First-principles data

| formula | space group | case | theory | remark | result |
|---|---|---|---|---|---|
| hydroxylated α-Al$_2$O$_3$(0001) surface with 15.3 bridging OH groups per nm² | - | band of the O-H stretch of hydrogen-bonded OH bonded to two Al (one mode per cell) at the reacting site before the step Ru(dmbd)(CO)3 → Ru(dmbd)(CO)2* + CO (dmbd = 2,3-dimethylbutadiene), 1.4 nm² cell | PBEsol | - | mean length of the stretching bonds 0.989 Å |
| hydroxylated β-Ga$_2$O$_3$ substrate, (010) face, OH site density 5.8 nm^-2 (terminal) and 5.8 nm^-2 (bridging) | - | reaction O-H* + Ga(acac)3 → O-Ga(acac)2* + Hacac (first ligand exchange), 1.37 nm² cell | HSE06-D3(BJ)//r²SCAN+rVV10 | r2SCAN+rVV10 missed its lab check on barriers | activation barrier (from the adsorbed state) 1.01 eV; transition-state energy (relative to the separated reactants) -0.40 eV; reverse barrier (from the adsorbed state) 0.97 eV |
| Mo$_3$Si | Pm$\bar{3}$n | Cr$_{\mathrm{Mo}}$, rich limits set by the pure elements or spontaneous vacancies, ignoring other compounds | PBEsol on r²SCAN geometries | not checked against measurements | solution energy (Mo-rich, Cr from bulk Cr) 0.24 eV; solution energy (Si-rich, Cr from bulk Cr) -0.25 eV |
| the reaction Pt(CH2CHCH2)2* + H* → Pt(CH2CHCH2)* + CH3CHCH2* on Si-terminated PtSi(011) (axes b < a < c) precovered with 2.5 H per nm² | - | 1.58 nm² cell | r²SCAN+rVV10//rev-vdW-DF2 | the same calculation in rev-vdW-DF2 missed its lab check on clean surfaces' barriers; the barrier may be too low, as DFT didn't follow the whole path; DFT didn't follow the whole path | activation barrier from the separately adsorbed reactants 1.98 eV |
| Mn in place of Al at the Σ = 7 (321) symmetric tilt grain boundary (tilt axis [$\bar{1}$11]) in CsCl-type NiAl | - | one solute atom per 0.92 nm² | RPBE | not checked against measurements | segregation energy from a substitutional site in bulk NiAl (negative if bound) (most stable site) -0.15 eV |
| W$_2$N | I4$_1$/amd | interstitial Cr diffusion | PBEsol on r²SCAN geometries | not checked against measurements; the host's order may not be its lowest | migration barrier (in all three dimensions) 0.73 eV; solution energy at the highest saddle (against bulk Cr) 6.06 eV |
| α-quartz SiO2 | P3221 | Zr on Si's site next to interstitial O, net spin 1 μB at charge -1 and 0 μB at charge -2, in a metastable form at charge -2 | r2SCAN | one vibration describes it poorly; such values missed their lab check | Huang Rhys factor (charge -1, from the geometry of charge -2) 38; effective phonon energy (charge -1, along the -1/-2 configuration coordinate) 43 meV; Huang Rhys factor (charge -2, from the geometry of charge -1) 37; effective phonon energy (charge -2, along the -1/-2 configuration coordinate) 54 meV |
| C-type Sc$_2$O$_3$ | - | nearest-neighbor Al$_{\mathrm{Sc}}$–Zr$_{\mathrm{Sc}}$ pair, charge -1, on the Sc site with 6 O at 2.12 Å and the Sc site with 6 O at 2.08 to 2.16 Å, atom: Zr with 6 O at 2.06 to 2.35 Å, part of the defect | HSE06 ΔSCF on r²SCAN geometries | such values missed their lab check, which had only other elements | core-level Zr 3d binding-energy shift (relative to Zr on Sc's site at charge +1) -2.28 eV |